DFT results

[optB88-vdW//rev-vdW-DF2] Ni(tmeda)Cl2 adsorbed on Ni-terminated δ-Ni2Si(100) (axes b < a < c), tmeda: tetramethylethylenediamine (remark: the same calculation in rev-vdW-DF2 missed its lab check on binding energies): harmonic Gibbs free energy of adsorption at 10 Pa and 200 °C = -1.30 eV, harmonic Gibbs free energy of adsorption at 10 Pa and 300 °C = -1.02 eV, harmonic Gibbs free energy of adsorption at 10 Pa and 400 °C = -0.74 eV
[rev-vdW-DF2] RhCl3 adsorbed on Rh(211) (remark: this method missed its lab check on binding energies; some starts fell apart, so it may be short-lived): harmonic Gibbs free energy of adsorption at 10 Pa and 200 °C = -4.78 eV, harmonic Gibbs free energy of adsorption at 10 Pa and 300 °C = -4.49 eV, harmonic Gibbs free energy of adsorption at 10 Pa and 400 °C = -4.21 eV
[r2SCAN+rVV10//rev-vdW-DF2] CH2CCHCCH adsorbed on Al/Co-terminated CoAl(110) (remark: the same calculation in rev-vdW-DF2 missed its lab check on binding energies; the slab's lower magnetic state isn't used): harmonic Gibbs free energy of adsorption at 10 Pa and 200 °C = -3.52 eV, harmonic Gibbs free energy of adsorption at 10 Pa and 300 °C = -3.20 eV, harmonic Gibbs free energy of adsorption at 10 Pa and 400 °C = -2.89 eV
[optB88-vdW//rev-vdW-DF2] MoOF3 adsorbate on Mo(110) (remark: the same calculation in rev-vdW-DF2 missed its lab check on binding energies): harmonic Gibbs free energy of adsorption at 10 Pa and 200 °C = -2.74 eV, harmonic Gibbs free energy of adsorption at 10 Pa and 300 °C = -2.43 eV, harmonic Gibbs free energy of adsorption at 10 Pa and 400 °C = -2.13 eV